ZrO2 in the polar orthorhombic Pca2_1 structure with Y replacing 12.5% and Si replacing 6.25% of the cations, charge-balanced by vacancies on 3.12% of the O sites, zero external stress, one Zr26Y4Si2O62 SQS supercell, one domain, index 1 for the long axis and 3 for the polar axis, pointing along P relative to fluorite by DFT (PBEsol) (remark: not checked against measurements) -> C11 298 GPa, C22 345 GPa, C33 336 GPa, C23 117 GPa, C13 103 GPa, C12 123 GPa
Y-substituted polar orthorhombic HfO2 with Y on 12.5% of cation sites and 3.12% of the O sites vacant to compensate it, (001)-oriented film, ε = -2% (biaxial), one Hf28Y4O62 special quasirandom structure, monodomain, x1 along the long cell axis, x3 along P referenced to fluorite by r²SCAN+rVV10 (remark: not checked against measurements) -> C11 407 GPa, C22 402 GPa, C33 428 GPa, C23 154 GPa, C13 142 GPa, C12 196 GPa
polar orthorhombic (Pca21) HfO2 with Ca on 6.25% of the cation sites and Nb on 12.5% of the cation sites, zero external stress, one Hf26Nb4Ca2O64 SQS supercell, one domain, index 1 for the long axis and 3 for the polar axis, pointing along P relative to fluorite by DFT-LDA (remark: not checked against measurements; linear only in small strains) -> C11 389 GPa, C22 398 GPa, C33 394 GPa, C23 139 GPa, C13 131 GPa, C12 157 GPa
polar o-phase HfO2 (Pca21, No. 29) with Se at an anion-site fraction of 3.12%, σ = 0, Hf32O62Se2 simulation cell, monodomain, direction 1 = longest axis, direction 3 = +P defined from the fluorite structure by DFT (PBEsol) (remark: not checked against measurements) -> C11 369 GPa, C22 345 GPa, C33 344 GPa, C23 126 GPa, C13 114 GPa, C12 166 GPa